Computed values

When Ba6STe5 [C2/m, monoclinic] is calculated with r2SCAN+rVV10 shifted to the HSE06 gap, the refractive index at long wavelengths is 2.30, the electronic permittivity is 5.30, the refractive index at 589 nm is 2.50, the birefringence at long wavelengths is 0.002, the birefringence at 589 nm is 0.004 and the onset of direct absorption at 1 per μm is 2.69 eV.
When Mo2O8Zr [Pmn21, orthorhombic] is calculated with r2SCAN, the elastic constant (C11) is 117 GPa, the elastic constant (C12) is 48.1 GPa, the elastic constant (C13) is 40.0 GPa, the elastic constant (C22) is 66.2 GPa, the elastic constant (C23) is 37.6 GPa and the elastic constant (C33) is 112 GPa.
We ran r2SCAN on AgMgUS4 [Imma] and found that its band centre from the valence band top (filled shells, S 3p) is -2.28 eV.
When CaCu2Al3 [Cmcm] is calculated with r2SCAN, the mean interband ε2 from 800 to 2500 nm is 30.
We ran r2SCAN on TiNb2Zn [P4mm] and found that its nearest neighbours (Nb–Nb) is 2.78 Å and its nearest neighbours (Ti–Zn) is 2.78 Å.
We ran r2SCAN+rVV10 on C11H15FN2O5 [C2, monoclinic] and found that its distance to the next valence band is 0.07 eV.
When YRuPtGe2 [I-4m2] is calculated with r2SCAN, the calculated band gap is 0.00 eV.
When Ca2CuGe4Ni3 [P-4m2, tetragonal] is calculated with r2SCAN, the width of hyperbolic range is 0.00 eV and the mean interband ε2 from 800 to 2500 nm is 35.